First-principles data

Compound; Case; Method; Local moment μ(SiF) (within atomic spheres, t = 101.8 fs) [μB]; Local moment μ(SiF) (within atomic spheres, t = 128.8 fs) [μB]; Local moment μ(SiF) (within atomic spheres, t = 160.3 fs) [μB]
H/Si(100)-(2×1) (1 H per dimer atom, then H → F at 3.4 nm⁻²); recoil ejection of SiF from the surface, COM kick to SiF along the outward normal, E_recoil = 8.689 eV, 3 Si-Si bonds to slab, group's Si at depth 1.51 Å from topmost atom, A_cell = 1.18 nm², T = 0 K, one run; r2SCAN molecular dynamics; 0.00; 0.22; 0.27